First-principles data

When I replacing Se (I_Se) (site 2 of 3) in ordered GaSe0.75S0.25 [P3m1] (1 out of 12) is calculated with PBE+D3 (remark: doubtful: it includes the strain energy of another functional's geometry), the ΔE_sub is 1.00 eV.
We ran DFT-PBEsol on FeLiO2 [I41/amd] and found that its N(E) within ~0.2 eV of E_F is 0.637 states/eV per atom, its spin polarization near E_F is -48.70 % and its maximum local spin moment is 2.646 μ_B. Measurements on it find an ordered moment of 4.5 μB (tetragonal, for Fe, 77 K).
When the (110) face of ordered W0.25Mo0.75 [Cmme] (film 6.5 angstroms in thickness) is calculated with DFT-PBE, the ⟨d_NN⟩ is 2.610 Å, the film thickness (nucleus to nucleus) is 4.885 Å and the shortest interatomic distance is 2.566 Å.
We ran DFT-PBEsol on TiCo6Si2Ge4 [P-6m2] and found that its mass per unit volume is 7.903 g cm⁻³, its ⟨d_NN⟩ is 2.384 Å, its cell length a is 4.912 Å, its cell parameter along the c axis is 7.525 Å, its average nearest-neighbor distance around Ge (CN = 6) is 2.442 Å and its average nearest-neighbor distance around Si (CN = 6) is 2.356 Å.
When V substituting for Ti in HfTiC2 [P4/mmm] (1 in 8) is calculated with rev-vdW-DF2, the N(E) within ~0.4 eV of E_F is 0.186 states/eV per atom.
We ran PBEsol+D3 on ordered In0.8Ga0.2As0.4Sb0.6 [Cm] and found that its calculated bandgap is 0.00 eV.
When the (100) face of D023 Al3Zr (film 8.0 angstroms in thickness) is calculated with PET-MAD-S 1.6 (machine-learned potential), the surface energy γ is 1.75 J m⁻².
When hexagonal diamond Si [P63/mmc] is calculated with PBE0@PBE, the calculated E_g^dir is 2.256 eV. In experiments on Si (Fd-3m), the smallest direct gap is 3.4 eV (300 K).
When the (11-20) face of AgAu [R-3m] (film 4.4 angstroms in thickness) is calculated with revPBE (remark: doubtful), the N(E) within ~0.2 eV of E_F is 0.297 states/eV per atom.
When Sb substituting for S in ZrSSe [P63mc] (1 in 8) is calculated with DFT-r2SCAN (remark: doubtful), the N(E) within ~0.4 eV of E_F is 0.311 states/eV per atom.
When ordered Sn0.5Si0.5O2 [Cmmm] is calculated with MACE-MPA-0 (machine-learned potential), the E_f is -2.18 eV/atom.
We ran DFT-PBEsol on a 2D sheet of Ni2FeBr6 [C2/m] (N = 2 layers) and found that its WF is 5.26 eV.
When the (010) face of CaSb2 [P21/m] (film 8.6 angstroms in thickness) is calculated with WC (remark: doubtful), the surface energy γ is 0.63 J m⁻².
We ran DFT-PBE on ordered Ge0.5Sn2.5N4 [Pm] and found that its E_f is 0.33 eV/atom.
When the (001) face of ordered Ge0.4Si0.6 [C2/m] (H-terminated 16.1 Å slab) is calculated with DFT-r2SCAN, the distance between the slab's top and bottom atomic planes, not counting H is 15.60 Å and the minimum interatomic distance excluding H atoms is 2.347 Å.
When Bi2Sb4Se3Te6 [C2/m] is calculated with PBE+D3(BJ), the V/N is 30.4 Å³/atom.
When the (100) face of Ni5Pd [C2/m] (film 12.4 angstroms in thickness) is calculated with DFT-PBE, the WF is 5.01 eV.
We ran DFT-PBEsol on the (100) face of In2BSb3 [Imm2] (film 8.4 angstroms in thickness) and found that its calculated E_g^dir is 0.175 eV.
When the (11-20) surface of PtCoO2 [R-3m] (7.0 Å film) is calculated with DFT-PBE (remark: doubtful: it includes the strain energy of another functional's geometry), the surface energy γ is 1.57 J m⁻².
We ran MACE-MPA-0 (machine-learned potential) on the (100) face of CoW2B2 [Immm] (film 7.9 angstroms in thickness) and found that its surface energy γ is 3.95 J m⁻².
When the (100) face of MnCdS2 [Pmn21] (film 8.2 angstroms in thickness) is calculated with DFT-PBE, the surface energy γ is 0.37 J m⁻².
When the (110) face of NbTe4 [P4/mcc] (film 9.2 angstroms in thickness) is calculated with DFT-HSE06 (remark: doubtful: the step to a band edge, which was taken from another method's bands, may not hold here), the WF is 4.00 eV.
We ran MACE-MPA-0 (machine-learned potential) on ordered Ta0.5Nb0.5C [Pm] and found that its incompressibility is 271 GPa.
We ran DFT-PBEsol on the (110) face of Ti2ZrN2O [I4mm] (film 4.4 angstroms in thickness) and found that its WF is 2.58 eV.
We ran DFT-PBEsol on Zn substituting for Ag in Cu3AgI4 [P-43m] (1 in 4) and found that its total spin magnetic moment of the cell is 0.926 μ_B and its maximum local spin moment is 0.266 μ_B.
We ran PBE+D3(BJ) on a 2D sheet of 2H-GaS (N = 2 layers) and found that its energy of cleavage is 0.30 J m⁻².
When Sb replacing Ge (Sb_Ge) (5-fold site) in IrLaGe3 [I4mm] (1 out of 15) is calculated with r2SCAN+SOC, the N(E) within ~0.4 eV of E_F is 0.301 states/eV per atom.
When the (0001) face of CrSi2-type TaGe2 (film 9.0 angstroms in thickness) is calculated with rev-vdW-DF2, the WF is 4.56 eV.
When ordered Ga1.5Al4.5O8N [P1] (pair arrangement: intermediate) is calculated with r2SCANh+D4 (remark: doubtful), the calculated largest E_g near the Fermi energy is 2.933 eV.
We ran r2SCAN+D3(BJ) on Se replacing F (Se_F) in α-CaF2 (1 out of 16) (remark: doubtful: the cell's symmetry or starting geometry may have kept it from a lower structure) and found that its calculated largest E_g near the Fermi energy is 5.141 eV and its calculated HOMO-LUMO gap is 0.000 eV. When undoped CaF2 (fluorite, Fm-3m) is measured, the band gap is 12.0 eV.
When the (010) face of AuRbBr3 [C2/m] (film 14.9 angstroms in thickness) is calculated with DFT-PBE, the surface energy γ is 0.09 J m⁻².
We ran DFT (LDA) on the (110) face of Heusler SnNi2Li (film 4.2 angstroms in thickness) (remark: doubtful: it includes the strain energy of another functional's geometry) and found that its surface energy γ is 1.11 J m⁻².